Simulation summary

Within HSE06, Li migration by the vacancy mechanism in LiCl (rock-salt, charge -1) is found to have an E_mig for a single NN jump of 3.61 Å of 0.38 eV.

Se vacancy in Ag2CdSiTeSe3 in Cm (site 2a at 0.85 0 0.7) was studied in r2SCAN+rVV10 with HSE06 band edges, where its unpaired electron count at charge 0 equals 0.00 and its unpaired electron count at charge -1 equals 1.

A F substitutional on S (F_S) in Mg2Ga2SeS4 in No. 164 (2d site at (1/3, 2/3, 0.81)) was studied in r2SCAN+rVV10 with HSE06 band edges, where its charge-state transition level (-/0) referenced to the VBM equals 0.81 eV and its charge-state transition level (-/0) under the CBM equals 0.53 eV.

A (100)-oriented surface of BiMoO4 in No. 63 (outermost layer BiMoO4, subsurface BiMoO4) was studied in r2SCAN, where its vertical relaxation of surface bismuth (negative towards the centre of the slab) equals -0.12 Å and its vertical relaxation of surface molybdenum (negative towards the centre of the slab) equals -0.10 Å.

Within HSE06, a (001)-oriented surface of TlCl2 in No. 88 (outermost layer Cl, subsurface Tl, from the bulk band edges) is found to have a CBM depth below vacuum of 4.95 eV.

A (100)-oriented surface of YbRh2 in No. 227 (outermost layer a half layer of Rh, subsurface Yb) was studied in r2SCAN, where its surface energy per unit area equals 1.90 J/m².

The (101) surface of MgNbPd6 in P4/mmm (ending in MgPd over 2 Pd) was studied in r2SCAN, where its work function equals 3.99 eV.

Within r2SCAN with HSE06 band edges, a vacant F site (Va_F) in CaInF5 in No. 15 (Wyckoff site 8f, x = 0.24, y = 0.03, z = 0.63) (remark: further charges may be stable) is found to have a zero-phonon line for hole capture in charge state 0 of 5.53 eV, a structural relaxation energy after a defect of charge 0 captures a hole of 2.41 eV, an average phonon energy ⟨ħω⟩ for hole trapping at a defect of charge 0 of 39 meV, a HR factor S, lower limit (h⁺ capture, charge state 0) of 61.7, a crossing-point barrier for nonradiative multiphonon hole capture by the center in charge state 0 of 1.01 eV and a luminescence peak if a centre of charge 0 captures a hole radiatively of 3.12 eV.

A vacant Al site (Va_Al) in β-Ca3Al2N4 was studied in r2SCAN with HSE06 band edges, where its PL FWHM (300 K, electron capture, initial charge -2) equals 0.53 eV.

A N substitutional on S (N_S) in BiScS3 in No. 11 (Wyckoff position 2e at (0.52, 0.25, 0.36)) was studied in r2SCAN+rVV10 with HSE06 band edges, where its charge-state transition level (-/+) referenced to the VBM equals 0.25 eV and its charge-state transition level (-/+) under the CBM equals 1.57 eV.

A (001)-oriented surface of Sr5TeSe4 in No. 87 (outermost layer Sr5TeSe4, subsurface Sr5TeSe4, from the bulk band edges) was studied in r2SCAN+rVV10, where its ionization potential (IP) equals 4.77 eV.

Within r2SCAN+rVV10 with HSE06 band edges, a Cl substitutional on S (Cl_S) in 1T-platinum disulfide (in the growth limit that most favours this defect) is found to have a defect formation energy at mid-gap of 1.40 eV.

A La substitutional on Ca (La_Ca) in Ca5ZnO6 in No. 12 (4h site at (0, 0.17, 0.5), under the most favorable growth conditions for the defect) was studied in r2SCAN with HSE06 band edges, where its charge-state +1 formation energy (E_F at the VB maximum) equals -2.48 eV and its charge-state -1 formation energy (E_F at the VB maximum) equals 7.10 eV.

A vacant I site (Va_I) in Ra2B5O9I in No. 34 (Wyckoff 2b, (x, y, z) = (0, 0.5, -0.13)) was studied in r2SCAN with HSE06 band edges, where its charge-state transition level (0/+) referenced to the VBM equals 3.55 eV, its charge-state transition level (0/+) under the CBM equals 1.79 eV, its charge-state transition level (-/0) referenced to the VBM equals 5.09 eV and its charge-state transition level (-/0) under the CBM equals 0.26 eV.

Within HSE06, a N substitutional on C (N_C) in 4H-silicon carbide is found to have a spin magnetic moment in the +1 charge state of 0 μ_B.

A vacant Si site (Va_Si) in SrTiSiO5 in No. 15 was studied in r2SCAN with HSE06 band edges, where its charge-state transition level (2-/+) referenced to the VBM equals 2.02 eV, its charge-state transition level (2-/+) under the CBM equals 2.50 eV, its charge-state transition level (4-/2-) referenced to the VBM equals 2.07 eV and its charge-state transition level (4-/2-) under the CBM equals 2.45 eV.

Within r2SCAN, a (100)-oriented surface of triclinic copper tungstate (outermost layer a half layer of Cu, subsurface 2 O, 2 O, W, W, 2 O, 2 O and 2 Cu) is found to have a height of occupied surface states above the valence-band maximum (VBM) of 0.24 eV and a direction-averaged surface stress (tensile positive) of -1.7 N/m.

A vacant N site (Va_N) in ZnBeGe2N4 in No. 82 (host decomposition products as atomic reservoirs) was studied in r2SCAN with HSE06 band edges, where its defect formation energy at mid-gap equals 1.63 eV.

Within r2SCAN+rVV10 with HSE06 band edges, N on S's site in Ag2CdSnSe2S2 in Fmm2 (in the growth that favours it most) is found to have a defect formation energy at mid-gap of 3.63 eV.

Within r2SCAN with HSE06 band edges, a C-on-B antisite (C_B) in CaB2C2 in No. 140 is found to have a charge-state transition level (0/+) referenced to the VBM of 0.97 eV and a charge-state transition level (0/+) under the CBM of 0.03 eV.

Within HSE06, the Hf self-interstitial (Hf_i) in Cu2HfSe3 in No. 12 is found to have a charge-state transition level (3+/4+) referenced to the VBM of 0.56 eV and a charge-state transition level (3+/4+) under the CBM of 0.71 eV.

Within r2SCAN, a neutral vacant Ba site (Va_Ba) in Ba4Ir6O19 in No. 197 (Ba-rich growth conditions) is found to have an unrelaxed E_form of 9.07 eV and a ΔM_net of 0.9 μ_B.

Within r2SCAN, the (001) surface of Ge(TeO3)2 in P21/c (ending in half a plane of O over half a plane of Ge, half a plane of O and O) is found to have a vertical relaxation of surface oxygen (negative towards the centre of the slab) of -0.13 Å.

A C substitutional on O (C_O) in BiBO3 (bismuth orthoborate) in No. 14 (Wyckoff position 4e at (0.43, 0.61, 0.33)) was studied in r2SCAN with HSE06 band edges, where its charge-state transition level (2+/3+) referenced to the VBM equals 1.12 eV, its charge-state transition level (2+/3+) under the CBM equals 3.31 eV, its charge-state transition level (+/2+) referenced to the VBM equals 1.57 eV, its charge-state transition level (+/2+) under the CBM equals 2.86 eV, its charge-state transition level (0/+) referenced to the VBM equals 1.99 eV and its charge-state transition level (0/+) under the CBM equals 2.44 eV.